rev-vdW-DF2 gives rhombohedral C5 Mo1 Ti4 (space group R-3m) (+1% strain applied along the [0001] axis) a DOS near EF (about ±0.2 eV) of 0.248 states/eV per atom.
DFT (r2SCAN) gives tetragonal Hf2 O5 Sr2 Te1 (space group I422) (under 6 GPa pressure) a volume per atom of 16 Å^3/atom.